Calculated properties

tetragonal Y4AsTe3(100) surface (space group I4/mmm, No. 139), 15.0 Å thin film by HSE06 hybrid DFT (remark: doubtful: it includes the strain energy of another functional's geometry) → surface energy 0.42 J/m2